Calculated properties

Task: estimate the HISS result for an In dangling bond with two P and one O back bonds near the interface between Al$_2$O$_3$ and In-terminated InP(001) (0.4 Å into the InP from interface 2, the lower cation-terminated (001) face of InP against Al2O3, total charge 0, reaction: In• + HCl → In-Cl + H) (remark: one path at one site in one model; the dangling bond's spin starts on another atom; may include a change elsewhere in the stack; not checked against measurements).
Answer: energy of the separated products relative to the separated reactants 0.68 eV

Task: estimate the LC-ωPBE result for an interfacial Si dangling bond with two Si and one Ge neighbours at HfO$_2$/SiO$_2$ on Si$_{0.75}$Ge$_{0.25}$(001) coherently strained to Si (0.4 Å into the Si0.75Ge0.25 from interface 1, the upper (001) face of Si0.75Ge0.25 against SiO2, total charge 0, reaction: Si• + H2 → Si-H + H) (remark: one path at one site in one model; the same calculation in HSE06 missed its lab check).
Answer: energy of the separated products relative to the separated reactants 0.93 eV